Calculated properties

1. am-InGaZnO4, O atom (bonded to 1 In and 2 Ga; 2.68 Å from the defect) at an O vacancy (charge +2; the missing O was bonded to 1 In, 1 Ga and 1 Zn; nearest metals Ga at 2.3 Å, In at 2.5 Å, Zn at 2.7 Å, Ga at 2.7 Å and Ga at 3.2 Å): r2SCAN (remark: such values missed their lab check; a learned potential made the glass) quadrupole coupling C_Q of ¹⁷O 6.25 MHz, field-gradient asymmetry η 0.27